DFT results

| compound | symmetry | system | theory | density of states N(E) averaged over approximately EF ± 0.4 eV [states/eV per atom] |
|---|---|---|---|---|
| Ti6Ge2Si | P31m | Sb substituting for Si, 1 in 6 | OFR2 | 0.687 |